| compound | symmetry | case | functional | vacuum work function [eV] |
|---|---|---|---|---|
| Ti6Pb2O | P-3m1 | (10-10) surface, ending in TiPb over 2 Ti | DFT-r2SCAN | 4.16 |
| Zr2Ag(101) surface | I4/mmm | outermost layer a half layer of Ag, subsurface Zr | DFT-r2SCAN | 3.66 |
| V5Mo2(100) surface | C2/m | outermost layer a half layer of V, subsurface Mo, V and V | DFT-r2SCAN | 4.04 |
| Hf5NiSn3(10-11) surface | P6_3/mcm | outermost layer Hf2Ni, subsurface Sn | DFT-r2SCAN | 3.70 |
| LaRh3Si2 | Imma | (010) surface, ending in half a plane of LaRh over Si | DFT-r2SCAN | 2.80 |
| ZrTiNi2Cu2Al2(101) surface | P-4m2 | outermost layer a half layer of Cu, subsurface Cu and 2 Al | DFT-r2SCAN | 3.95 |
| MgRh4 | I4/m | (101) surface, ending in Mg over Rh | DFT-r2SCAN | 3.65 |
| Ti3Ni4Zn(10-11) surface | R-3m | outermost layer Zn, subsurface Ni | DFT-r2SCAN | 4.12 |
| Heusler Ni2TiIn(100) surface | - | outermost layer TiIn, subsurface 2 Ni | DFT-r2SCAN | 4.19 |
| TaRu7 | P-6m2 | (0001) surface, ending in TaRu3 over 4 Ru | DFT-r2SCAN | 4.75 |
| LaCuAl3(001) surface | I4mm | outermost layer La, subsurface Al | DFT-r2SCAN | 2.69 |
| HfCuSiAs(001) surface | P4/nmm | outermost layer 2 Cu, subsurface As | DFT-r2SCAN | 4.96 |
| orthorhombic OsB2(110) surface | - | outermost layer B, subsurface Os | DFT-r2SCAN | 5.54 |
| Mg6CrVO8(100) surface | P4/mmm | outermost layer Mg4O4, subsurface Mg2CrVO4 | DFT-r2SCAN | 1.90 |
| Sc6InS3(10-2) surface | P2_1/m | outermost layer S, subsurface Sc | DFT-r2SCAN | 3.77 |
| Ag2AuSiS4 | I-42m | (101) surface, ending in S over Ag | DFT-r2SCAN | 6.40 |